Calculated properties

* Hf$_{0.5}$Zr$_{0.5}$O$_{2}$ in the tetragonal P42/nmc structure with Gd replacing 6.25% of the cations, charge-balanced by vacancies on 1.56% of the O sites, on a (001) polar-phase template at 0% epitaxial strain, in its own energetically favored orientation, one Hf$_{15}$Zr$_{15}$Gd$_{2}$O$_{63}$ quasirandom configuration: r²SCAN+rVV10 (remark: the tetragonal cell is distorted, and is tetragonal only on average) mean Born effective charge of Gd 4.03 e, mean Born effective charge of Hf 5.23 e, mean Born effective charge of Zr 5.34 e, mean Born effective charge of O -2.65 e
* Gd-doped polar orthorhombic HfO$_{2}$ (Pca2₁) with Gd on 12.5% of cation sites and charge-compensating vacancies on 3.12% of O sites, (001) film, equibiaxial strain +2%, one SQS realization, cell contents Hf$_{28}$Gd$_{4}$O$_{62}$: r²SCAN+rVV10 mean Born effective charge of Gd 3.98 e, mean Born effective charge of Hf 5.13 e, mean Born effective charge of O -2.58 e